Simulation summary

We ran DFT (PBEsol) on trigonal InAl3B2N6 in P3m1, no. 156 (at 10 GPa) and found that its directionally averaged hole effective mass (harmonic mean) is 0.986 m_e.
We ran TASK on trigonal Hf4SnS9Se in P3m1, no. 156 (at 6 GPa) and found that its directionally averaged hole effective mass (harmonic mean) is 0.360 m_e.
We ran MS2 on RbLaO2 in R-3m and found that its directionally averaged hole effective mass (harmonic mean) is 1.278 m_e.
When tetragonal Cd4ZnSe5 in I-4, no. 82 (-3.6% biaxial strain in the (001) plane) is calculated with DFT (PBEsol), the directionally averaged hole effective mass (harmonic mean) is 0.137 m_e, the E(ε) − E(0) is 12.03 meV/atom and the mean in-plane stress (negative in compression) is -1.931 GPa.
When monoclinic C12H8AuN5O3 in C2, no. 5 (-0.75% biaxial strain in the (001) plane) is calculated with r2SCAN+D4+SOC (remark: doubtful), the directionally averaged hole effective mass (harmonic mean) is 2.173 m_e.
We ran DFT (PBEsol) on MgLa2SiO6 in R-3 (-3.6% biaxial strain in the (0001) plane) (remark: doubtful) and found that its directionally averaged hole effective mass (harmonic mean) is 1.696 m_e.
When monoclinic Mg2TeO5 in C2/c, no. 15 is calculated with DFT (PBEsol) (remark: doubtful), the directionally averaged hole effective mass (harmonic mean) is 3.087 m_e.
When hexagonal RbCdCO3H in P-6m2, no. 187 (on the lattice of KCdCO3H) is calculated with vdW-DF-cx (remark: doubtful), the directionally averaged hole effective mass (harmonic mean) is 3.917 m_e.
When SiCl4 in I-43m (at 2 GPa) is calculated with rVV10, the directionally averaged hole effective mass (harmonic mean) is 1.445 m_e.
When hexagonal Al2CuAgO4 in P-6m2, no. 187 is calculated with DFT-LDA (remark: doubtful), the directionally averaged hole effective mass (harmonic mean) is 7.518 m_e.
When rhombohedral RbAgC2N2 in R-3m, no. 166 is calculated with DFT (PBEsol), the directionally averaged hole effective mass (harmonic mean) is 3.502 m_e, the Hill shear modulus is 1.90 GPa, the E_VRH is 5.37 GPa, the elastic stiffness coefficient c11 is 9.71 GPa and the elastic stiffness coefficient c12 is 5.21 GPa.
We ran DFT-LDA on triclinic C8H6Cl4 in P-1, no. 2 and found that its directionally averaged hole effective mass (harmonic mean) is 4.349 m_e.